Simulation summary

## Na2CoSnO4 (space group P2/m), Sb substituting for Sn, 1 in 4
DFT-r2SCAN results
a-axis length: 5.481 Å
length of lattice vector b: 3.114 Å
c-axis length: 5.660 Å
mean dopant-site bond length (CN = 6): 2.024 Å
atomic volume change ΔΩ/Ω$_0$: 0.369 %

## tellurium (Te) (space group P2$_1$2$_1$2$_1$)
DFT-r2SCAN results
a-axis length: 7.589 Å
length of lattice vector b: 8.581 Å
c-axis length: 9.659 Å